First-principles data

[RPBE on rescaled r2SCAN geometries] Cu [Fm-3m], decohesion at a (111) layer of bismuth atoms substituting for copper, bismuth sheet concentration 18.09/nm², equivalent to 1 in each primitive planar cell, neutral supercell, split at an interlayer distance of 2.06 Å (remark: the same calculation in r2SCAN missed its lab check; the guests by themselves already part the crystal): change in the relaxed work of separation per Bi atom (its segregation energy from the crystal to the new surface, negative if it embrittles) = -0.60 eV, relative change in the relaxed work of separation (from the pure crystal's) = -74.0 %
[PBEsol] Co [P6_3/mmc], decohesion at a (0001) layer of bismuth atoms substituting for cobalt, 4.78 Bi atoms/nm² (1 per 4 primitive surface cells), charge-neutral supercell, cleaved between atomic layers 1.98 Å apart (remark: this method missed its lab check): change in the relaxed work of separation per Bi atom (its segregation energy from the crystal to the new surface, negative if it embrittles) = -3.74 eV, relative change in the relaxed work of separation (from the pure crystal's) = -56.6 %